Simulation summary

orthorhombic cesium gold aluminum chloride Cs2AuAlCl6 (space group Pmn21), pressure: 4 GPa
functional: HSE06@PBE
calculated smallest direct gap: 3.318 eV

InAl2P3 (space group P3m1)
functional: GW (G0W0@LDA)
calculated smallest direct gap: 2.298 eV

Ca3CdO4 (space group Cmmm)
functional: HSE06@PBE
calculated smallest direct gap: 4.550 eV

monoclinic silver bismuth oxide AgBiO2 (space group C2/m)
functional: PBEsol
calculated smallest direct gap: 1.874 eV